First-principles data

monoclinic Sc2V3O8 (100) (C2/m, #12), 9.9 Å film
functional: HSE
magnetic moment: 0.38 Bohr magnetons per atom

rhombohedral Ca3Au4Sn (R-3m, #166), Pt-on-Au substitution (14-fold site), 1 in 16
functional: GGA-PBEsol
density of states N(E) averaged over approximately EF ± 0.4 eV: 0.400 states/eV per atom

tetragonal ZrCuGeAs (P4/nmm, #129)
functional: SOGGA
density of states N(E) averaged over approximately EF ± 0.4 eV: 0.226 states/eV per atom

orthorhombic ZnGeN2 (Pna21)
functional: HSE
calculated lowest direct bandgap: 3.173 eV
experiment: band gap 3.3 eV (orthorhombic, direct)

tetragonal Zr2TaNbNi4Ge8 (I4mm, #107)
functional: optB88-vdW
remark: doubtful: it includes the strain energy of another functional's geometry
E_f: -0.41 eV per atom

SiC2N4 (Pn-3m)
functional: HSE
calculated largest eigenvalue gap in the neighborhood of the Fermi level: 5.386 eV
calculated HOMO-LUMO energy gap ΔEHL: 5.386 eV

Nb3CrAl2C2 (P3m1), neutral C vacancy (next to 6 Nb), 32-atom cell, from the pure elements
functional: r²SCAN
formation energy: 2.37 eV

monoclinic Hf3PTe3 (P21/m, #11), neutral Hf vacancy (12-fold site), 28-atom cell
functional: r²SCAN
average displacement of first-nearest-neighbor atoms away from the defect site: -0.044 Å
maximum displacement of a host atom from its unrelaxed position: 0.141 Å

Ag3NO3Se (R3c), P substituting for N, 1 in 4
functional: r²SCAN+D3(BJ)-ATM
substitution energy: -1.13 eV

orthorhombic MoSeTe (Imm2, #44), 2D form, 2 layers
functional: HISS
ionization potential (IP): 5.47 eV

tetragonal HfNi2B2 (I4/mmm, #139), Ti-on-Hf substitution, 1 in 5
functional: r²SCAN
density of states N(E) averaged over approximately EF ± 0.4 eV: 0.520 states/eV per atom

monoclinic Nb3CoSb (P21/m, #11)
functional: PBEsol+DMFT
largest local d moment surviving at long times in the paramagnet: 0.147 μB
largest instantaneous d-shell magnetic moment: 1.766 μB
mass enhancement factor: 1.182

monoclinic SrSbO2Cl (110) (P21/m, #11), 10.5 Å film
functional: r²SCAN
E_surf: 0.40 J m⁻²

rhombohedral RhPt3Al4 (R3, #146), Pd-on-Pt substitution, 1 in 12
functional: r²SCAN
substitution energy: 0.29 eV

V2Te3, Bi substituting for Te (site 1 of 3) in a sheet, 5.56% Bi
functional: HSE
remark: doubtful
vacuum work function: 4.69 eV

SbSe2 (C2/m), sheet, 1 layer
functional: revTPSS
hole eff. mass (directional harmonic avg.): 0.303 m0

orthorhombic Cd2SeTe (Pmm2, #25), neutral Cd vacancy (site 5 of 6), 24-atom cell
functional: r²SCAN
remark: doubtful
total spin magnetic moment of the cell: 0.296 μB
max. atomic spin moment ms: 0.041 μB

monoclinic Mn2Zn5 (110) (C2/c, #15), 8.6 Å film
functional: GGA-PBEsol
remark: not the ground state
density of states N(E) averaged over approximately EF ± 0.2 eV: 0.617 states/eV per atom
max. atomic spin moment ms: 3.190 μB

rhombohedral Mg3ZnO4 (R3m, #160), Ag-on-Mg substitution (site 2 of 6), 5.56% Ag
functional: HSEsol
calculated largest eigenvalue gap in the neighborhood of the Fermi level: 2.316 eV
calculated HOMO-LUMO energy gap ΔEHL: 1.456 eV
total spin magnetic moment of the cell: 1 μB
max. atomic spin moment ms: 0.408 μB

monoclinic Ga6PSb5 (Pm, #6), neutral Sb vacancy (site 1 of 5), 24-atom cell
functional: GGA-PBEsol
density of states N(E) averaged over approximately EF ± 0.4 eV: 0.320 states/eV per atom

orthorhombic GeO2 (010) (Pna21, #33), 7.2 Å film
functional: GGA-PBEsol
E_surf: 1.47 J m⁻²

tetragonal NaLi5Te2F2 (I4/mmm, #139)
functional: TASK
average electron effective mass: 0.68 m0

La3IrNi2Zn3, film, in (10-10) orientation,, about 12 Å thick (on the ordered crystal's own axes), with Ce for the outermost La
functional: GGA-PBEsol
magnetic moment: 0.09 Bohr magnetons per atom

β-Si3N4 (P63/m, #176), Li-on-Si substitution, 1 in 18
functional: r²SCAN
calculated largest eigenvalue gap in the neighborhood of the Fermi level: 4.096 eV
calculated HOMO-LUMO energy gap ΔEHL: 0.000 eV
experiment: undoped Si3N4 (amorphous): band gap 5.0 eV (298 K)